{"compound": "Ge₉La₁₅O(0001) surface", "space_group": "P6₃mc", "method": "r2SCAN", "surface energy [J m-2]": 0.86}
{"compound": "BaLaO₆V₂(101) surface", "space_group": "P4/mmm", "method": "r2SCAN", "surface energy [J m-2]": 1.20}
{"compound": "FeGeMn(101̄2) surface", "space_group": "P3̄m1", "method": "r2SCAN", "surface energy [J m-2]": 1.30}
{"compound": "InO₄V(001) surface", "space_group": "I4₁/a", "method": "PBEsol", "surface energy [J m-2]": 0.55}
{"compound": "Na6Li5Cu3SnTe9", "space_group": "C2221", "system": "(111) surface", "method": "r2SCAN", "remark": "perhaps lowered by a distortion", "surface energy [J m-2]": 0.36}
{"compound": "FeP₃Si₂(051) surface", "space_group": "Imm2", "method": "PBEsol", "surface energy [J m-2]": 0.71}
{"compound": "AgNi₂Y₆(011) surface", "space_group": "Immm", "system": "non-spin-polarized", "method": "r2SCAN", "surface energy [J m-2]": 1.09}
{"compound": "pure-silica chabazite (SiO2)", "space_group": "R-3m", "system": "(10-14) surface", "method": "r2SCAN+rVV10", "remark": "may be polar", "surface energy [J m-2]": 1.13, "experiment": "SiO2 (amorphous): mean surface energy = 0.26 J/m² (296 K, total surface energy, anhydrous, heat of solution)"}
{"compound": "AgCs(101) surface", "space_group": "I4₁md", "method": "r2SCAN", "remark": "may be polar", "surface energy [J m-2]": 0.06}
{"compound": "Cl₄Mn₃Te₂(120) surface", "space_group": "Pnnm", "method": "r2SCAN+rVV10", "remark": "may be polar", "surface energy [J m-2]": 0.36}
{"compound": "B₂MoTc₂(101̄) surface", "space_group": "C2/m", "method": "PBEsol", "surface energy [J m-2]": 3.23}
{"compound": "CCl₂Rh₂(0001) surface", "space_group": "P3̄m1", "method": "r2SCAN", "surface energy [J m-2]": 0.03}
{"compound": "F₁₃InZr₃(0001) surface", "space_group": "P3̄m1", "method": "r2SCAN+rVV10", "surface energy [J m-2]": 0.15}
{"compound": "CuCr5S8", "space_group": "I-4m2", "system": "(103) surface", "method": "r2SCAN", "surface energy [J m-2]": 0.75}
{"compound": "Na₂S₄Sn₃(112̄0) surface", "space_group": "R3̄m", "method": "r2SCAN+rVV10", "remark": "perhaps lowered by a distortion", "surface energy [J m-2]": 0.20}
{"compound": "NaSbF6", "space_group": "R-3", "system": "(11-20) surface", "method": "r2SCAN", "surface energy [J m-2]": 0.22}
{"compound": "AuRb(100) surface", "space_group": "Fm3̄m", "method": "r2SCAN", "surface energy [J m-2]": 0.12}
{"compound": "FeScSi(201) surface", "space_group": "Pnma", "method": "r2SCAN", "surface energy [J m-2]": 2.04}
{"compound": "Mg3CdTe4", "space_group": "P-43m", "system": "(210) surface", "method": "r2SCAN+rVV10", "surface energy [J m-2]": 0.53}
{"compound": "CdGa6GeAs8", "space_group": "P-42m", "system": "(102) surface", "method": "r2SCAN", "surface energy [J m-2]": 0.67}
{"compound": "Bi₂O₇Tc₂(110) surface", "space_group": "Ima2", "method": "r2SCAN", "surface energy [J m-2]": 1.00}
{"compound": "CFe₇Ta(100) surface", "space_group": "Cmmm", "method": "r2SCAN", "surface energy [J m-2]": 2.22}
{"compound": "Co4Ni", "space_group": "P21/m", "system": "(10-3) surface", "method": "r2SCAN", "surface energy [J m-2]": 2.41}
{"compound": "CoGa₂Mn₃Ti₂(310) surface", "space_group": "Pn3̄m", "method": "r2SCAN", "surface energy [J m-2]": 1.91}
{"compound": "Ag₃CuSTe(100) surface", "space_group": "I2₁3", "method": "r2SCAN+rVV10", "remark": "perhaps lowered by a distortion", "surface energy [J m-2]": 0.50}
{"compound": "Ge₂O₆Pb(123̄1) surface", "space_group": "P321", "method": "r2SCAN", "remark": "may be polar", "surface energy [J m-2]": 1.34}
{"compound": "Cr₅Si₃(011) surface", "space_group": "F222", "method": "r2SCAN", "surface energy [J m-2]": 1.82}
{"compound": "Fe₆MoTi₂(110) surface", "space_group": "I4₁/amd", "method": "r2SCAN", "surface energy [J m-2]": 2.74}
{"compound": "Cs2NaBiBr6", "space_group": "Fm-3m", "system": "(210) surface", "method": "r2SCAN", "remark": "perhaps lowered by a distortion", "surface energy [J m-2]": 0.19}
{"compound": "FeWN2", "space_group": "P63/mmc", "system": "(10-14) surface", "method": "r2SCAN", "surface energy [J m-2]": 2.35}
{"compound": "Mn2RhO6", "space_group": "P42/mnm", "system": "(210) surface", "method": "r2SCAN", "remark": "may be polar", "surface energy [J m-2]": 1.57}
{"compound": "BaS₅V₂(211) surface", "space_group": "Pmmn", "method": "r2SCAN+rVV10", "surface energy [J m-2]": 0.43}